ordered Hg0.6Cd0.4Te (space group R-3m, #166) (at the lattice parameters of Hg3Zn2Te5) was studied in SG4 (remark: doubtful: the k-mesh, or the interpolation on it, may be too coarse), where its density of states N(E) averaged over approximately E_F ± 0.2 eV equals 0.461 states/eV per atom.

Within r2SCAN, Bi4Rh3CoP4 (space group P1, #1) ((100) plane strained biaxially by -3%) is found to have an E_strain of 30.00 meV/atom and a mean in-plane stress σ_∥ (positive = tensile) of -8.605 GPa.

SnFeMnV (space group F-43m, #216) was studied in PBEsol, where its bulk modulus B equals 225 GPa.

BiSn2SbTe5 (space group Cmc2_1, #36) was studied in PET-OMat-S (machine-learned potential) (remark: without LO-TO splitting), where its highest Γ-point phonon frequency equals 150 cm^-1.

GaScYN3 (space group Imm2, #44) was studied in PET-MAD-S 1.6+D3(BJ) (machine-learned potential) (remark: without LO-TO splitting), where its highest Γ-point phonon frequency equals 599 cm^-1.

CaSbAsO6 (space group P312, #149) was studied in PBEsol, where its calculated minimum direct band gap equals 3.367 eV.

V2NiMnO7 (space group C2, #5) was studied in PBE0 (remark: not the ground state), where its largest atomic spin magnetic moment equals 4.508 μB.

Within PBEsol, Be3Zn3Se5Te (space group P3m1) is found to have an enthalpy of formation of -0.60 eV atom⁻¹.

IrZnF6 (space group P-31c, #163) was studied in HSE06, where its lowest zone-centre optic mode frequency (negative when imaginary) equals 40.18 cm^-1.

Within PBEsol+D3(BJ), β-germanium nitride (remark: doubtful) is found to have a direction-averaged hole mass m_h (harmonic mean) of 7.274 m₀.

Within r2SCAN, Mg3MnN2O (space group P4/mmm) is found to have a C13 of 69.91 GPa, a C33 of 315.7 GPa, a C44 of 96.39 GPa, a largest atomic spin magnetic moment of 2.998 μB, a ν_H of 0.207 and an isotropic aggregate V_P of 8.316 km s⁻¹.

Al2CoTeO8 (space group Cmmm, #65) was studied in PBEsol+SOC, where its density of states N(E) averaged over approximately E_F ± 0.4 eV equals 0.193 states/eV per atom, its largest atomic spin magnetic moment equals 0.602 μB and its magnitude of the largest atomic orbital magnetic moment equals 0.006 μB.

Ni3Pt5Fe2 (space group C2/m, #12) (+2% strain along [010], no Poisson relaxation) was studied in PBEsol, where its mean nearest-neighbour (NN) spacing equals 2.618 Å, its distance from nickel to the closest atom in its first coordination shell equals 2.609 Å and its longest Ni bond length in the first coordination shell equals 2.777 Å.

Within MS2, InMgCl5 (space group Immm, #71) is found to have a calculated energy band gap of 2.54 eV.

C14H8Fe2N6O4S4 (space group P-1, #2) (external pressure of 2 GPa) was studied in DD-RSH-CAM, where its largest atomic spin magnetic moment equals 3.716 μB.

Sr2Li2TiSe5 (space group C2/m) was studied in HSE06, where its calculated energy band gap equals 0.97 eV.

Within HSE06, Pb3CdTe4 (space group R-3m) (+2.4% biaxial strain in the (0001) plane) is found to have an ε_⊥ (normal to the (0001) plane) of -2.513 %.

Mo5Ti3 (space group Imm2, #44) was studied in r2SCAN, where its V/N equals 15.7 Å3/atom.

Ba3MoO6 (space group C2/m) (+6.75% shear strain between [100] and [010]) was studied in r2SCAN (remark: doubtful), where its CBM effective mass equals 0.90 m₀.

Within vdW-DF-cx, LuInCl6 (space group C2/c) is found to have a V/N of 26.5 Å3/atom.

Within PET-OMat-S (machine-learned potential), Co5Rh4 (space group I4/mmm, #139) (remark: without LO-TO splitting) is found to have a highest Γ-point phonon frequency of 240 cm^-1.

Within HSE06, Cd5MgS2Te4 (space group P3m1, #156) is found to have an enthalpy of formation of -0.69 eV atom⁻¹.

Zr8Ir5RhMn2 (space group Cm) was studied in PET-OMat-S (machine-learned potential), where its enthalpy of formation equals -0.63 eV atom⁻¹.

Within PBEsol, Al7As3P4 (space group R3m) is found to have a direction-averaged hole mass m_h (harmonic mean) of 0.376 m₀.